Task: estimate the DFT (r2SCAN) result for the (100) surface of InGa2As2Sb (Imm2) (8.4 Å film).
Answer: mean distance to the nearest neighbour 2.510 Å, distance between the film's outermost nuclei 7.221 Å and shortest distance between two atoms 2.427 Å

Task: estimate the DFT (PBEsol) result for a neutral Sn self-interstitial in Cs₂SnZn₂Te₄ (P-1, no. 2) (pure-element reservoirs, 27-atom supercell).
Answer: defect formation energy 1.77 eV

Task: estimate the PET-OMat-S (machine-learned potential) result for Ir₄AlIn₂Sn₃ (P2/m, no. 10).
Answer: energy of formation -0.28 eV/atom

Task: estimate the DFT (PBEsol) result for a Ga atom occupying a Pb lattice site in CsKMgPb (Pm, no. 6) (1-in-12 replacement).
Answer: density of states within about 0.4 eV of the Fermi level 0.509 states/eV per atom

Task: estimate the DFT-LDA result for neutral O at an interstitial site in NiCu₅In₂ (P4/mmm, no. 123) (32 atoms/cell).
Answer: density of states within about 0.4 eV of the Fermi level 0.370 states/eV per atom

Q: What does DFT (PBEsol) give for a neutral Cu-on-Ti antisite (next to 4 Cu and 8 Ti) in Ti3Cu (P4/mmm) (32-atom cell, Cu-rich)?
A: The defect formation energy is 0.39 eV.

Task: estimate the rMGGAC result for the (100) surface of AgIBr2 (C2/m) (7.4 Å film).
Answer: computed smallest direct gap 1.448 eV

Q: What does DFT (PBEsol) give for Cu₂CdGeSTe₃ (Cm, no. 8)?
A: The volume is 25.5 Å³/atom.

Task: estimate the hybrid DFT (HSE06) result for a neutral Si-on-Ta antisite defect (5-fold site) in Ta₂VC₂Si (I4mm, no. 107) (30 atoms/cell).
Answer: density of states within about 0.4 eV of the Fermi level 0.254 states/eV per atom

Task: estimate the DFT (r2SCAN) result for the LiBa₂AgP₂ (11-20) surface (P-6m2, no. 187) (4.4 Å slab).
Answer: ionization energy 2.59 eV

Q: What does r2SCAN+D3(BJ) give for the Ti₆Sn₂O (111) surface (Fm-3m, no. 225) (19.1 Å slab)?
A: The work function is 4.30 eV.

Task: estimate the rMS-RPBEl result for the neutral B vacancy (3-fold site) in VB₃ (C2/m, no. 12) (V-rich limit, 24-atom supercell) (remark: doubtful: it includes the strain energy of another functional's geometry).
Answer: defect formation energy 1.77 eV

Task: estimate the r2SCAN+rVV10 result for the neutral Ge vacancy (next to 4 Pt) in Ti₄Pt₃NiGe₄ (Amm2, no. 38) (pure-element reservoirs, 24-atom supercell).
Answer: defect formation energy 3.89 eV

Q: What does DFT (r2SCAN) give for ordered Ga₀.₃₇₅Al₀.₆₂₅P₀.₆₂₅Sb₀.₃₇₅ (Pmm2, no. 25)?
A: The computed widest gap near the Fermi level is 0.948 eV and the computed gap between filled and empty levels is 0.948 eV.

Task: estimate the DFT (PBEsol) result for a Zn atom occupying a Pd lattice site in δ-Pd₂Al₃ (1-in-18 replacement).
Answer: density of states within about 0.4 eV of the Fermi level 0.231 states/eV per atom

Task: estimate the DFT (r2SCAN) result for the (11-20) surface of LiLuSTe (P3m1) (8.2 Å film).
Answer: ionization energy 5.53 eV